Calculated properties

crystal; symmetry; system; theory; formation energy [eV/atom]; measured
NdAu3In3; Pmmn; -; r2SCAN; -0.6; -
BeYCsTe3; No. 63; -; r²SCAN+rVV10; -1.2; -
Zr2ScN; No. 65; -; r2SCAN; -1.0; -
Mg2Na3SbS6; No. 12; -; r²SCAN+rVV10; -1.2; -
MoAl2F9; No. 164; -; r²SCAN+U; -3.5; -
GaRa2PS5; No. 62; no spin; r²SCAN+rVV10; -1.4; -
In7Te; No. 225; -; r²SCAN+rVV10; 0.0; -
GaLi5F8; No. 212; -; r2SCAN; -3.1; -
HgK2GeTe4; No. 121; -; r²SCAN+rVV10; -0.6; -
BiFeO; C2/m; -; r2SCAN; -0.7; -
MoHgO4; No. 15; -; r²SCAN+U; -1.5; -
rutile CrO2; P42/mnm; -; r2SCAN; -2.2; formation enthalpy -590 kJ/mol (298 K)
FeSeO4; No. 63; -; HSE06; -1.0; -
Cd5TeS4; P3m1; -; r²SCAN+rVV10; -0.7; -
Al3Co4Mn; No. 47; -; r2SCAN; -0.4; -
CoAgPO4; No. 2; -; r²SCAN+U+rVV10; -1.7; -
ZnPdGd; No. 189; -; r2SCAN; -0.7; -
B2 FeCo; Pm-3m; -; r2SCAN; -0.2; -
AlCd2AgS4; No. 121; -; r²SCAN+rVV10; -0.8; -
Co5Fe4; No. 139; -; r2SCAN; -0.2; -
Nb5TiC6; No. 12; -; r2SCAN; -0.7; -
Al2CS; No. 166; -; r2SCAN; -0.7; -
CoCeSi3; No. 107; -; PBEsol; -0.8; -
MnBaGeS4; No. 43; -; r²SCAN+rVV10; -1.3; -